RuNiBa2O6 in Fm-3m / r²SCAN+U / electrons per atom (filled shells, Ba 5p): 5.9 / band centre from the Fermi level (filled shells, Ba 5p): -10.79 eV / electrons per atom (filled shells, Ni 3d): 8.1 / band centre from the Fermi level (filled shells, Ni 3d): -3.61 eV / electrons per atom (filled shells, Ru 4d): 5.5 / band centre from the Fermi level (filled shells, Ru 4d): -4.78 eV
Zn2Sr3Sb4 in C2/m / r²SCAN+rVV10 / electrons per atom (filled shells, Zn 3d): 10 / band centre from the Fermi level (filled shells, Zn 3d): -7.44 eV / electrons per atom (filled shells, Sb 5s): 1.8 / band centre from the Fermi level (filled shells, Sb 5s): -9.25 eV / electrons per atom (filled shells, Sb 5p): 4.5 / band centre from the Fermi level (filled shells, Sb 5p): -2.29 eV
IrZnF6 in P-31c / r²SCAN / electrons per atom (filled shells, Zn 3d): 9.9 / band centre from the valence band top (filled shells, Zn 3d): -4.76 eV / electrons per atom (filled shells, Ir 5d): 6.4 / band centre from the valence band top (filled shells, Ir 5d): -3.21 eV / electrons per atom (filled shells, F 2p): 5.6 / band centre from the valence band top (filled shells, F 2p): -4.74 eV
Sc2CrFeSi2C in Cm / r²SCAN / electrons per atom (filled shells, Si 3p): 3.1 / band centre from the Fermi level (filled shells, Si 3p): -3.35 eV / electrons per atom (filled shells, C 2p): 3.3 / band centre from the Fermi level (filled shells, C 2p): -3.74 eV
AlNbHf10Sb4 in I422 / r²SCAN / electrons per atom (filled shells, Hf 5d): 3.1 / band centre from the Fermi level (filled shells, Hf 5d): -1.86 eV / electrons per atom (filled shells, Nb 4d): 4.4 / band centre from the Fermi level (filled shells, Nb 4d): -1.76 eV / electrons per atom (filled shells, Al 3p): 2.4 / band centre from the Fermi level (filled shells, Al 3p): -2.40 eV
Rh2Yb3H12 in P-3m1 / r²SCAN / electrons per atom (filled shells, H 1s): 1.1 / band centre from the valence band top (filled shells, H 1s): -5.56 eV
Fe5MnMo2B2 in P4/mbm / r²SCAN / electrons per atom (filled shells, Mo 4d): 5.3 / band centre from the Fermi level (filled shells, Mo 4d): -2.88 eV / electrons per atom (filled shells, Mn 3d): 5.8 / band centre from the Fermi level (filled shells, Mn 3d): -2.28 eV / electrons per atom (filled shells, Fe 3d): 6.8 / band centre from the Fermi level (filled shells, Fe 3d): -2.57 eV
L10 iron palladium / r²SCAN / electrons per atom (filled shells, Fe 3d): 6.5 / band centre from the Fermi level (filled shells, Fe 3d): -3.19 eV / electrons per atom (filled shells, Pd 4d): 9.3 / band centre from the Fermi level (filled shells, Pd 4d): -3.51 eV
KTl2BrF2 in P21/m / r²SCAN+rVV10 / electrons per atom (filled shells, Br 4p): 5.5 / band centre from the valence band top (filled shells, Br 4p): -1.37 eV / electrons per atom (filled shells, F 2p): 5.7 / band centre from the valence band top (filled shells, F 2p): -3.09 eV
IrMnSrGe2 in I-4m2 / r²SCAN / electrons per atom (filled shells, Ge 4p): 3.3 / band centre from the Fermi level (filled shells, Ge 4p): -3.31 eV
KHfO5As in C2/c / r²SCAN / electrons per atom (filled shells, K 3p): 6.0 / band centre from the valence band top (filled shells, K 3p): -10.97 eV / electrons per atom (filled shells, Hf 5d): 1.7 / band centre from the valence band top (filled shells, Hf 5d): -3.07 eV / electrons per atom (filled shells, As 4s): 0.5 / band centre from the valence band top (filled shells, As 4s): -8.82 eV
C11H10N2O6 in P-1 / r²SCAN+rVV10 / electrons per atom (filled shells, N 2p): 2.7 / band centre from the valence band top (filled shells, N 2p): -6.76 eV